Q: What does PBE give for Pd₂Co₂Si₃Ge [#6]?
A: The heat of formation is -0.43 eV atom⁻¹.

Task: estimate the PBEsol result for LiKTe [#129].
Answer: heat of formation -1.07 eV atom⁻¹

Task: estimate the PBE+D3(BJ) result for ZrSnSe2S2 [P2/m] (2 + 2 superlattice).
Answer: heat of formation -0.90 eV atom⁻¹

Q: What does PBE+D3(BJ) give for Cd4S2TeSe [P-4m2] (2 + 2 superlattice) (remark: doubtful: it includes the strain energy of another functional's geometry)?
A: The heat of formation is -0.54 eV atom⁻¹.

Q: What does AM05 give for Ta2NbVC4 [P-6m2] (2 + 2 superlattice) (remark: doubtful: it includes the strain energy of another functional's geometry)?
A: The heat of formation is -0.19 eV atom⁻¹.

Task: estimate the PBE result for Co₂CaSrO₄ [#123] (2/2 SL).
Answer: heat of formation -1.84 eV atom⁻¹

Q: What does PBEsol give for lead(II) zirconate [#99]?
A: The heat of formation is -2.56 eV atom⁻¹.

Q: What does PBE give for PtLaGe [#109]?
A: The heat of formation is -1.10 eV atom⁻¹.

Task: estimate the MACE-MPA-0 (machine-learned potential) result for Fe₂Ru [#69].
Answer: heat of formation 0.17 eV atom⁻¹

Task: estimate the PBE result for NbTaCN [#156] (4/4 SL).
Answer: heat of formation -0.70 eV atom⁻¹

Q: What does PET-OMAD-S (machine-learned potential) give for WMoTi₂Se₂S₂ [#156] (2/2 SL)?
A: The heat of formation is -0.76 eV atom⁻¹.

Task: estimate the PBE result for α-ThSi2-type lanthanum digermanide.
Answer: heat of formation -0.69 eV atom⁻¹

Q: What does MACE-MPA-0 (machine-learned potential) give for Nb₂CO [#166]?
A: The heat of formation is -1.23 eV atom⁻¹.

Task: estimate the rSCAN result for a freestanding sheet of moly disulfide (remark: doubtful: it includes the strain energy of another functional's geometry).
Answer: heat of formation -0.99 eV atom⁻¹

Task: estimate the r2SCAN result for a freestanding sheet of iron diiodide (remark: doubtful: it includes the strain energy of another functional's geometry).
Answer: heat of formation -0.42 eV atom⁻¹

Task: estimate the PBEsol result for TaSiC2 [P63mc].
Answer: heat of formation 0.12 eV atom⁻¹